Simulation summary

crystal	case	method	remark	result
aqueous cleavage of the Si-N bond of Si(OSi(OH)3)(OH)2-NHSiH3 (a cluster model of nitride with silica on it) by HF with H3O⁺	3 further explicit waters, etchant at 1 mol/L, its parts already together, associative path	ωB97M-V/C-PCM//B3LYP-D4	this method missed its lab check; ωB97M-V's Si-N barriers are far below those from measured etch rates	Gibbs energy of activation at 25 °C taken as the largest increase from the reactants or any preceding minimum 22.6 kJ/mol; log10(k<sub>Eyring</sub>/s⁻¹) per bond at 25 °C with 1 mol/L pre-associated etchant 8.8
Si-H bond oxidation by aqueous peracetic acid (Si cluster model Si(SiH<sub>3</sub>)<sub>2</sub>(OH)-H)	3 further explicit waters, etchant at 1 mol/L, multistep oxidation	ωB97M-V/SMD//B3LYP-D4	this method missed its lab check	Gibbs energy of activation at 25 °C taken as the largest increase from the reactants or any preceding minimum 97.9 kJ/mol; log10 of the reaction rate per bond in 1/s from the Eyring equation at 25 °C with 1 M etchant -4.4; common logarithm of the per-bond second-order rate constant k<sub>2</sub> in L mol⁻¹ s⁻¹ (Eyring theory, 25 °C, infinite dilution) -4.4
oxidation of SiH(GeH<sub>3</sub>)F-H (a cluster analogue of SiGe) at its Si-H bond by ethaneperoxoic acid in aqueous media	3 further explicit waters, etchant at 1 mol/L, multistep oxidation	PBE0-D3(BJ)/SMD//B3LYP-D4	this method missed its lab check	Gibbs energy of activation at 25 °C taken as the largest increase from the reactants or any preceding minimum 73.9 kJ/mol; log10 of the reaction rate per bond in 1/s from the Eyring equation at 25 °C with 1 M etchant -0.2
aqueous cleavage of the In-N bond of [In(OH)3-NH2]⁻ (a cluster model of InN in an alkali) by F⁻	3 further explicit waters, etchant at 1 mol/L, a path on which the metal first binds the new group	ωB97M-V/SMD//B3LYP-D4	this method missed its lab check; continuum solvation is poor at so high a charge; the metal has fewer neighbors than in many solids, so may react far more easily than its film; the metal may hold too few waters; ωB97M-V's barriers on metals are below measured ones	Gibbs energy of activation at 25 °C taken as the largest increase from the reactants or any preceding minimum 26.7 kJ/mol; log10 of the reaction rate per bond in 1/s from the Eyring equation at 25 °C with 1 M etchant 8.1
aqueous cleavage of the Si-O bond of Si(CH=CH2)(OH)2-OSiH3 (a cluster model of a low-k film or a silane's monolayer) by HF with H3O⁺	3 further explicit waters, etchant at 1 mol/L, its parts already together, an alternative to the lowest path found, associative path	PBE0-D3(BJ)/SMD//B3LYP-D4	this method missed its lab check	Gibbs energy of activation at 25 °C taken as the largest increase from the reactants or any preceding minimum 69.0 kJ/mol
the aqueous cleavage of the Si-O bond of Si(OSiH3)F2-OSiH3 (a cluster model of SiO2) by water (helped by HF)	3 further explicit waters, etchant at 1 mol/L, a second alternative to the lowest path found, associative path	ωB97M-V/C-PCM//B3LYP-D4	this method missed its lab check	Gibbs energy of activation at 25 °C taken as the largest increase from the reactants or any preceding minimum 76.0 kJ/mol
Ge-O bond-breaking step in wet etching of GeO<sub>2</sub> (modeled by the Ge(OH)<sub>2</sub>F-OGe(OH)<sub>3</sub> cluster) by liquid water	3 further explicit waters, in pure water, associative path	ωB97M-V/SMD//B3LYP-D4	this method missed its lab check	Gibbs energy of activation at 25 °C taken as the largest increase from the reactants or any preceding minimum 19.4 kJ/mol; log10 of the per-bond transition state theory rate in s⁻¹ at 25 °C in pure H2O 9.4
aqueous cleavage of the Si-Cl bond of Si(OSiH3)3-Cl (a cluster model of SiO2 with leftover Cl) by F⁻	3 further explicit waters, etchant at 1 mol/L, associative path	r²SCAN-D4/SMD//B3LYP-D4	this method missed its lab check; rough, as its top isn't a saddle	Gibbs energy of activation at 25 °C taken as the largest increase from the reactants or any preceding minimum 40.6 kJ/mol; log10 of the reaction rate per bond in 1/s from the Eyring equation at 25 °C with 1 M etchant 5.7
aqueous acid attack by H<sub>3</sub>O⁺ on cluster-modeled GeO<sub>2</sub> (Ge(OH)<sub>2</sub>F-OGe(OH)<sub>3</sub>) with hydrolytic Ge-O bond rupture	3 further explicit waters, etchant at 1 mol/L, associative path	r²SCAN-D4/SMD//B3LYP-D4	this method missed its lab check; probably too high, as the hydronium must stay beside the bond	Gibbs energy of activation at 25 °C taken as the largest increase from the reactants or any preceding minimum 42.4 kJ/mol; log10 of the reaction rate per bond in 1/s from the Eyring equation at 25 °C with 1 M etchant 5.4
Si-H cleavage by OH⁻(aq) in Si(SiH<sub>3</sub>)(OH)<sub>2</sub>-H (cluster model for Si)	3 further explicit waters, etchant at 1 mol/L, associative path	ωB97M-V/SMD//B3LYP-D4	this method missed its lab check	Gibbs energy of activation at 25 °C taken as the largest increase from the reactants or any preceding minimum 42.2 kJ/mol; log10 of the reaction rate per bond in 1/s from the Eyring equation at 25 °C with 1 M etchant 5.4; common logarithm of the per-bond second-order rate constant k<sub>2</sub> in L mol⁻¹ s⁻¹ (Eyring theory, 25 °C, infinite dilution) 7.1
cleavage of the Ga–O bond in the Ga(OH)<sub>2</sub>(H<sub>2</sub>O)–OIn(OH)<sub>2</sub>(H<sub>2</sub>O) cluster (a model of In, Ga, Zn or Sn oxide, e.g. IGZO or ITO) by aqueous HF	3 further explicit waters, etchant at 1 mol/L, a path on which the metal first binds the new group	LC-ωPBE-D3(BJ)/SMD//B3LYP-D4	this method missed its lab check; the metal has fewer neighbors than in many solids, so may react far more easily than its film; the metal may hold too few waters; ωB97M-V's barriers on metals are below measured ones; forms with a further bridge, which can be much lower, were left out	Gibbs energy of activation at 25 °C taken as the largest increase from the reactants or any preceding minimum 31.9 kJ/mol; log10 of the reaction rate per bond in 1/s from the Eyring equation at 25 °C with 1 M etchant 7.2
the aqueous cleavage of the Si-N bond of Si(NH2)2(OH)-N(SiH3)2 (a cluster model of silicon nitride) by water (helped by H3PO4)	3 further explicit waters, etchant at 1 mol/L, associative path	ωB97M-V/SMD//B3LYP-D4	this method missed its lab check; probably overstates the barrier, as another protonated group would leave first; ωB97M-V's Si-N barriers are far below those from measured etch rates	Gibbs energy of activation at 25 °C taken as the largest increase from the reactants or any preceding minimum 58.5 kJ/mol; log10 of the reaction rate per bond in 1/s from the Eyring equation at 25 °C with 1 M etchant 2.6
the aqueous cleavage of the Ge-Si bond of Ge(SiH3)(OH)2-SiH3 (a cluster model of SiGe) by HCl	3 further explicit waters, etchant at 1 mol/L, its parts already together, direct path with no adduct	ωB97M-V/C-PCM//B3LYP-D4	this method missed its lab check; ωB97M-V's barriers for Ge and SiGe are far above those from measured etch rates	effective activation Gibbs energy at 25 °C (maximum rise above the lowest preceding minimum, reactants and off-path minima included) 164.5 kJ/mol; log10(k<sub>Eyring</sub>/s⁻¹) per bond at 25 °C with 1 mol/L pre-associated etchant -16.0
aqueous cleavage of the Si-O bond of SiF3-OPO(OH)2 (a cluster model of phosphosilicate glass) by HF with H3O⁺	3 further explicit waters, etchant at 1 mol/L, its parts already together, associative path	ωB97M-V/C-PCM//B3LYP-D4	this method missed its lab check	Gibbs energy of activation at 25 °C taken as the largest increase from the reactants or any preceding minimum 29.5 kJ/mol; log10(k<sub>Eyring</sub>/s⁻¹) per bond at 25 °C with 1 mol/L pre-associated etchant 7.6
the aqueous cleavage of the Si-N bond of Si(OH)-NH at a corner of the cage Si4(NH)6, whose other corners bear H (a cluster model of silicon nitride) by HF with H3O⁺	3 further explicit waters, etchant at 1 mol/L, its parts already together, direct path with no adduct	LC-ωPBE-D3(BJ)/SMD//B3LYP-D4	this method missed its lab check; ωB97M-V's Si-N barriers are far below those from measured etch rates	Gibbs energy of activation at 25 °C taken as the largest increase from the reactants or any preceding minimum 14.3 kJ/mol; log10(k<sub>Eyring</sub>/s⁻¹) per bond at 25 °C with 1 mol/L pre-associated etchant 10.3
aqueous Ge(OH)<sub>3</sub>-OGeH<sub>3</sub> + OH⁻ reaction (Ge–O cleavage, GeO<sub>2</sub> cluster model)	3 further explicit waters, etchant at 1 mol/L, associative path	LC-ωPBE-D3(BJ)/SMD//B3LYP-D4	this method missed its lab check	Gibbs energy of activation at 25 °C taken as the largest increase from the reactants or any preceding minimum 37.5 kJ/mol; log10 of the reaction rate per bond in 1/s from the Eyring equation at 25 °C with 1 M etchant 6.2
wet-etch step in which HF in water breaks the Ta-O bond of the Ta<sub>2</sub>O<sub>5</sub> cluster model TaO(OH)<sub>2</sub>-OTaO(OH)<sub>2</sub>	3 further explicit waters, etchant at 1 mol/L, an alternative to the lowest path found, a path on which the metal first binds the new group	PBE0-D3(BJ)/SMD//B3LYP-D4	this method missed its lab check; the metal has fewer neighbors than in many solids, so may react far more easily than its film; the metal may hold too few waters; ωB97M-V's barriers on metals are below measured ones; forms with a further bridge, which can be much lower, were left out	Gibbs energy of activation at 25 °C taken as the largest increase from the reactants or any preceding minimum 85.4 kJ/mol
Si-C bond-breaking step in wet etching of low-k SiCOH (modeled by the SiF<sub>3</sub>-CH<sub>3</sub> cluster) by aqueous OH⁻	4 further explicit waters, etchant at 1 mol/L, an alternative to the lowest path found, associative path	LC-ωPBE-D3(BJ)/SMD//B3LYP-D4	this method missed its lab check	Gibbs energy of activation at 25 °C taken as the largest increase from the reactants or any preceding minimum 133.9 kJ/mol
the aqueous oxidation of the Si-H bond of SiH2F-H by H2O2	3 further explicit waters, etchant at 1 mol/L, multistep oxidation	r²SCAN-D4/SMD//B3LYP-D4	this method missed its lab check	Gibbs energy of activation at 25 °C taken as the largest increase from the reactants or any preceding minimum 57.0 kJ/mol; log10 of the reaction rate per bond in 1/s from the Eyring equation at 25 °C with 1 M etchant 2.8
B–O bond cleavage in B(OH)F-OSi(OH)<sub>3</sub> (a borosilicate glass cluster model) by H<sub>3</sub>PO<sub>4</sub> in aqueous solution	3 further explicit waters, etchant at 1 mol/L, an alternative to the lowest path found, associative path	ωB97M-V/SMD//B3LYP-D4	this method missed its lab check	Gibbs energy of activation at 25 °C taken as the largest increase from the reactants or any preceding minimum 48.8 kJ/mol
aqueous oxidation of the Ge-Ge bond of GeH2(GeH3)-GeH3 (a cluster model of germanium) by peracetic acid with HF	3 further explicit waters, etchant at 1 mol/L, its parts already together, one-step oxidation	ωB97M-V/SMD//B3LYP-D4	this method missed its lab check; B3LYP-D4 and ωB97M-V disagree, so the saddle may be misplaced; probably too high, as this functional overestimates saddles with a long O-O bond; ωB97M-V's barriers for Ge and SiGe are far above those from measured etch rates	Gibbs energy of activation at 25 °C taken as the largest increase from the reactants or any preceding minimum 154.8 kJ/mol; log10(k<sub>Eyring</sub>/s⁻¹) per bond at 25 °C with 1 mol/L pre-associated etchant -14.3
aqueous Si(OSiH<sub>3</sub>)(OH)F-OSiH<sub>3</sub> + OH⁻ reaction (Si–O cleavage, SiO<sub>2</sub> cluster model)	3 further explicit waters, etchant at 1 mol/L, associative path	LC-ωPBE-D3(BJ)/SMD//B3LYP-D4	this method missed its lab check	Gibbs energy of activation at 25 °C taken as the largest increase from the reactants or any preceding minimum 64.2 kJ/mol; log10 of the reaction rate per bond in 1/s from the Eyring equation at 25 °C with 1 M etchant 1.5
aqueous cleavage of the Ge-Ge bond of GeH2(GeH3)-GeH3 (a cluster model of germanium) by HF with H3O⁺	3 further explicit waters, etchant at 1 mol/L, its parts already together, an alternative to the lowest path found, dissociative path	ωB97M-V/C-PCM//B3LYP-D4	this method missed its lab check; rough, as a constrained structure stands in for a saddle; ωB97M-V's barriers for Ge and SiGe are far above those from measured etch rates	Gibbs energy of activation at 25 °C taken as the largest increase from the reactants or any preceding minimum 201.4 kJ/mol
aqueous Si–N hydrolysis of the Si(NHSiH<sub>3</sub>)<sub>2</sub>(NH<sub>2</sub>)-NHSiH<sub>3</sub> cluster model of SiN_x with water as the attacking species	3 further explicit waters, in pure water, associative path	ωB97M-V/C-PCM//B3LYP-D4	this method missed its lab check; ωB97M-V's Si-N barriers are far below those from measured etch rates	Gibbs energy of activation at 25 °C taken as the largest increase from the reactants or any preceding minimum 90.8 kJ/mol; log10 of the per-bond transition state theory rate in s⁻¹ at 25 °C in pure H2O -3.1